Simulation summary

LAK run on HfTa2C2Si in P3m1 finished: DOS within ~0.2 eV of E_F = 0.369 states/eV per atom
DFT (PBEsol) run on CuSr2SbO6 in Fm-3m, +1% uniaxial strain parallel to [001] finished: DOS within ~0.2 eV of E_F = 0.332 states/eV per atom, largest local magnetic moment (spin contribution) = 0.000 Bohr magnetons, E(ε) − E(0) = 0.269 meV/atom, uniaxial stress σ (positive in tension) = 0.616 GPa
DFT (PBE) run on rocksalt ScS, (111) biaxial strain, ε_∥ = +4.5%, ε_⊥ = 0 finished: DOS within ~0.2 eV of E_F = 0.609 states/eV per atom, ⟨v_F⟩ = 6.332 10⁵ m/s, E(ε) − E(0) = 44.01 meV/atom, average in-plane stress (tensile positive) = 8.166 GPa
DFT (PBE) run on WTaN2 in Pmm2, ε_biax = -3% in the (100) plane finished: DOS within ~0.2 eV of E_F = 0.400 states/eV per atom, ⟨v_F⟩ = 5.510 10⁵ m/s, E(ε) − E(0) = 48.95 meV/atom, average in-plane stress (tensile positive) = -25.33 GPa
DFT (PBE) run on Sn2GaAgO6 in R3 (remark: doubtful) finished: DOS within ~0.2 eV of E_F = 0.058 states/eV per atom
DFT (PBEsol) run on Al5CuNi2Ru2 in P2/m finished: DOS within ~0.2 eV of E_F = 0.352 states/eV per atom
rVV10 run on ordered Al0.5In0.5As in P-3m1, at a pressure of 2 GPa finished: DOS within ~0.2 eV of E_F = 0.455 states/eV per atom
DFT-LDA run on Ti2LaNaSe6 in Amm2 (remark: doubtful) finished: DOS within ~0.2 eV of E_F = 0.163 states/eV per atom
rSCAN run on PdAg2H4 in I4/mmm finished: DOS within ~0.2 eV of E_F = 0.031 states/eV per atom
DFT-LDA run on Cu5Al3 in P2/m finished: DOS within ~0.2 eV of E_F = 0.236 states/eV per atom
WC run on rocksalt NbN finished: DOS within ~0.2 eV of E_F = 0.481 states/eV per atom
DFT (PBE) run on ordered IrGe0.5Si0.5 in P2_1, ε_biax = +0.75% in the (001) plane (remark: doubtful) finished: DOS within ~0.2 eV of E_F = 0.124 states/eV per atom
DFT (PBEsol) run on MoTi2GeSi5 in Cm finished: DOS within ~0.2 eV of E_F = 0.413 states/eV per atom
DFT (PBE) run on Ca3TiCAs2 in P-6m2 finished: DOS within ~0.2 eV of E_F = 1.051 states/eV per atom
DFT (PBE) run on ZrTiTe4 in P-3m1 finished: DOS within ~0.2 eV of E_F = 0.398 states/eV per atom
DFT (PBEsol) run on BaZrGe2 in Pmn21, +2% uniaxial strain along [010], other dimensions held finished: DOS within ~0.2 eV of E_F = 0.598 states/eV per atom, E(ε) − E(0) = 3.277 meV/atom, uniaxial stress σ (positive in tension) = 2.130 GPa
WC run on Pb2Hg in I4/mcm finished: DOS within ~0.2 eV of E_F = 0.465 states/eV per atom
DFT (PBEsol) run on hexagonal close-packed Mo finished: DOS within ~0.2 eV of E_F = 1.279 states/eV per atom, ⟨v_F⟩ = 5.266 10⁵ m/s
PBE+rVV10L run on SnGe in Imm2, +0.5% biaxial strain in the (001) plane finished: DOS within ~0.2 eV of E_F = 0.064 states/eV per atom
SCAN run on gamma AlTi, at a pressure of 9 GPa finished: DOS within ~0.2 eV of E_F = 0.749 states/eV per atom, ⟨v_F⟩ = 4.231 10⁵ m/s
LAK run on CoRu2Ni in P-6m2, using the MoRu2Co cell parameters finished: DOS within ~0.2 eV of E_F = 0.842 states/eV per atom, ⟨v_F⟩ = 3.726 10⁵ m/s, spin polarisation in the vicinity of the Fermi level = -21.68 %, largest local magnetic moment (spin contribution) = 2.141 Bohr magnetons
r2SCAN+D3(BJ) run on CuGaO2 in I4mm finished: DOS within ~0.2 eV of E_F = 0.473 states/eV per atom, ⟨v_F⟩ = 3.548 10⁵ m/s
WC run on LaNiSi in I41md, -1.5% biaxial strain in the (001) plane finished: DOS within ~0.2 eV of E_F = 0.759 states/eV per atom, E(ε) − E(0) = 4.580 meV/atom, average in-plane stress (tensile positive) = -2.518 GPa
rVV10 run on NbCrSe4 in P-6m2 (remark: doubtful) finished: DOS within ~0.2 eV of E_F = 0.522 states/eV per atom, Hill-averaged shear modulus G_H = 22.66 GPa, VRH Young's modulus = 58.48 GPa, C11 = 137.3 GPa, C12 = 46.08 GPa, C13 = 15.01 GPa